First-principles data

[r2SCAN] K3O [R-3c], spin-orbit: if heavy: r2SCAN resistivity of a square wire of width 8 nm at 300 K, including any spin-orbit correction = 60.3 μΩ·cm
[r2SCAN] Mo7Tc [Im-3m], spin-orbit: if heavy: r2SCAN resistivity of a square wire of width 8 nm at 300 K, including any spin-orbit correction = 23.9 μΩ·cm
[r2SCAN] ZrTi4InGaC3 [R3m], spin-orbit: if heavy: r2SCAN resistivity of a square wire of width 8 nm at 300 K, including any spin-orbit correction = 20.3 μΩ·cm
[r2SCAN] BaInO [Pmma], spin-orbit: if heavy: r2SCAN resistivity of a square wire of width 8 nm at 300 K, including any spin-orbit correction = 37.7 μΩ·cm
[r2SCAN] ScTiCN [P4/mmm], spin-orbit: if heavy: r2SCAN resistivity of a square wire of width 8 nm at 300 K, including any spin-orbit correction = 79.8 μΩ·cm
[r2SCAN] ScZr3C4 [Pm-3m], spin-orbit: if heavy: r2SCAN resistivity of a square wire of width 8 nm at 300 K, including any spin-orbit correction = 18.4 μΩ·cm
[r2SCAN] YZrRu [Pnma], spin-orbit: if heavy: r2SCAN resistivity of a square wire of width 8 nm at 300 K, including any spin-orbit correction = 68.6 μΩ·cm
[r2SCAN] MnP-type NiSi, spin-orbit: if heavy: r2SCAN resistivity of a square wire of width 8 nm at 300 K, including any spin-orbit correction = 17.0 μΩ·cm
[r2SCAN] NaSc2B2O2 [R-3m], spin-orbit: if heavy: r2SCAN resistivity of a square wire of width 8 nm at 300 K, including any spin-orbit correction = 94.0 μΩ·cm
[r2SCAN] Ca2Pd2Zn [Immm], spin-orbit: if heavy: r2SCAN resistivity of a square wire of width 8 nm at 300 K, including any spin-orbit correction = 14.1 μΩ·cm
[r2SCAN] Na4Pd2O [I4/mmm]: r2SCAN resistivity of a square wire of width 8 nm at 300 K, including any spin-orbit correction = 18.6 μΩ·cm, electron momentum relaxation time at 300 K (Drude model) = 23.7 fs, Ziman resistivity ρ_e-ph at T = 77 K (r²SCAN plus SOC correction, if any) = 1.86 μΩ·cm, plasma energy ħω_p (r2SCAN) = 4.68 eV, relative increase in electron-phonon resistivity with temperature at 300 K in r²SCAN (spin-orbit correction included, if any) = 0.351 % per K, resistivity along the most resistive direction divided by that along the least resistive (r²SCAN, any spin-orbit correction included) = 55.90
[r2SCAN] Ti3GeO [Cmcm], spin-orbit: if heavy: r2SCAN resistivity of a square wire of width 8 nm at 300 K, including any spin-orbit correction = 53.3 μΩ·cm
[r2SCAN] Ni2GaAl2 [P-3m1], spin-orbit: if heavy: r2SCAN resistivity of a square wire of width 8 nm at 300 K, including any spin-orbit correction = 16.8 μΩ·cm
[r2SCAN] La3Ru2P2O4 [I4/mmm], spin-orbit: if heavy: r2SCAN resistivity of a square wire of width 8 nm at 300 K, including any spin-orbit correction = 36.0 μΩ·cm